Computed values

Within r2SCAN, from the optical spectrum, Pd$_6$Ag$_3$Sb [P2$_1$/m] is found to have a Drude plasma energy ħω_p of 3.87 eV.